junction between In0.6875Ga0.3125As0.6875P0.3125 and In0.5625Al0.25Ga0.1875As, (001) orientation, at the in-plane lattice constant of InP by HSE06 with spin–orbit coupling -> conduction band offset of In0.5625Al0.25Ga0.1875As with respect to In0.6875Ga0.3125As0.6875P0.3125 0.181 eV, valence band offset of In0.6875Ga0.3125As0.6875P0.3125 with respect to In0.5625Al0.25Ga0.1875As 0.008 eV, calculated E_g(In0.6875Ga0.3125As0.6875P0.3125) 0.792 eV, calculated E_g(In0.5625Al0.25Ga0.1875As) 0.981 eV
monolayer InSe on Pt3Sn(111) by r2SCAN+rVV10 -> unrelaxed work of adhesion 0.577 J/m^2, vertical distance between the monolayer and the surface 2.849 Å, work function Φ of the contact 5.099 eV, change in vacuum level upon adsorption of the 2D material -0.362 eV